RPBE ΔSCF on r²SCAN+rVV10 geometries predicts that a C atom (bonded to 3 H and C) of intact adsorbed Si(nPr)Cl3 on pristine W(110) (at a coverage of 0.88/nm²) (remark: not checked against measurements; at best metastable, as a reacted form is lower) has a core-level C 1s binding-energy shift (relative to C bonded to 3 H and C in gaseous Si(nPr)Cl3, after adding the adsorbate-free surface's work function) of -1.26 eV.

PBEsol on HSE06 geometries predicts that Mg on Si's site next to interstitial O in 4H-SiC (space group P63mc) (4H polytype, charge +1, spin 1/2, on the quasi-cubic site of Si, about C1 symmetry, nucleus: Mg with 1 O at 1.99 Å and 4 C at 2.02 to 2.46 Å, part of the defect, 2.1 Å from the atom with the most spin) (remark: the isotropic part lacks core polarization) has an isotropic ²⁵Mg hyperfine coupling a of 2.90 MHz and an axial ²⁵Mg hyperfine coupling b (A∥ = a + 2b) of -3.19 MHz.

r²SCAN predicts that V_Al-Y_Al in aluminum nitride (net charge -3 e) has a Bader charge of N (one atom 4.1 Å from the defect's centre) of -2.40 e.

r²SCAN+rVV10 gives GaN(101̄0) with one NH₂ on each top Ga and one H on each top N, after 4.1 NH₂ per nm² are replaced by Cl (0.99 nm² surface cell) a number of broken back bonds in the cell of 0.

transition-state theory on r²SCAN+rVV10 gives the reaction Sn-O + NH3 → Sn-NH2 + H-O of one molecule with one Sn-O bond in amorphous SnO2 (at one 2.01 Å bond picked for a low transition state, with the attacked Sn bonded to 6 O, and the leaving O to 3 Sn at angles of 132° and 138° to the bond) (remark: not checked against measurements; a learned potential made the glass; other bonds change too; may be several orders of magnitude too high; the search is unsure in glasses with a metal; the attacked bond doesn't fully break; no tunnelling or back reaction) a log10 of the rate per bond in s⁻¹ (in equilibrium with the gas at 1 bar, 25 °C) of 3.6.

r²SCAN predicts that an In atom (bonded to 6 O; 2.61 Å from the defect) at interstitial H (charge -1; as a hydroxyl; nearest metals Ga at 2.5 Å, In at 2.6 Å, Ga at 2.8 Å, In at 2.9 Å and Ga at 2.9 Å) in amorphous In-Ga-O with In:Ga = 1:2 (remark: such values missed their lab check, which had only other elements; a learned potential made the glass; metals trap two of the electrons, and in HSE06 such forms are almost never as stable as charge +1; includes a lasting rearrangement of the glass; the sign means little, as η is near 1) has a quadrupole coupling C_Q of ¹¹⁵In of -131 MHz and a field-gradient asymmetry η of 0.94.

harmonic transition-state theory on optB88-vdW//rev-vdW-DF2 predicts that the reaction NO* → N* + O* on Rh(100) (remark: the same calculation in rev-vdW-DF2 missed its lab check on barriers) has a log10 of the forward rate constant in s⁻¹ (200 °C) of 7.8, a log10 of the forward rate constant in s⁻¹ (300 °C) of 8.6, a log10 of the forward rate constant in s⁻¹ (400 °C) of 9.1 and a log10 of the backward rate constant in s⁻¹ (300 °C, per site at unit coverages) of -0.2.

PBEsol gives Auᵢ migration in zincblende zinc sulfide (path: the lowest for long-range travel, charge +1) (remark: not checked against measurements) a lowest principal value of the saddle's elastic dipole less the ground state's orientation average (positive if it expands the crystal) of -6.1 eV, a middle principal value of the saddle's elastic dipole less the ground state's orientation average (positive if it expands the crystal) of -3.3 eV and a highest principal value of the saddle's elastic dipole less the ground state's orientation average (positive if it expands the crystal) of 2.1 eV.